r²SCAN run on Ga4Ba2Se3STe4 in Pm, no. 6 finished: ΔHf = -1.11 eV per atom
GGA-PBEsol run on ScNbS4 in P2/c finished: ΔHf = -1.24 eV per atom
GGA-PBEsol run on SnTl2ZnP4 in I-42m, no. 121 finished: ΔHf = 0.02 eV per atom
SOGGA run on SnZn2Cd3 in P4/mmm, no. 123 finished: ΔHf = 0.08 eV per atom
r²SCAN run on CsKPF6 in P3m1 (remark: doubtful: it relaxed to a cell whose proportions differ from the given one's by over 8%) finished: ΔHf = -2.63 eV per atom
LDA run on ScWO4 in Cmmm (remark: doubtful: it includes the strain energy of another functional's geometry) finished: ΔHf = -3.08 eV per atom
LDA run on SnPb3 in R3m finished: ΔHf = 0.25 eV per atom
SG4 run on InBPSb in Pmm2, no. 25 finished: ΔHf = 0.06 eV per atom